Simulation summary

At the r²SCAN+rVV10 level, the (22-1) facet of monoclinic Bi5InHg2 (Cm, No. 8) shows a surface formation energy of 0.46 J m-2.
According to r²SCAN, Li4CdO3 (Imm2) has a volume of 10.5 Å³/atom.
According to r²SCAN+rVV10, rhombohedral BiAgTe2 (R-3m, No. 166) has a density of 8.18 g/cm³, an E_hull (compound itself excluded from the hull) of 13 meV per atom, an atomisation energy per atom of 2.87 eV atom⁻¹ and an electronic DOS g(EF) of 0.04 per eV per atom. In experiments on BiAgTe2 (room-temperature phase, hexagonal), the density is 8.3 g/cm³ (298 K, not thermodynamically stable, X-ray).
According to r²SCAN+rVV10, triclinic Ba3Nb2O18P4 (P-1, No. 2) has a shear elastic modulus of 21 GPa and a Young's modulus of 56 GPa.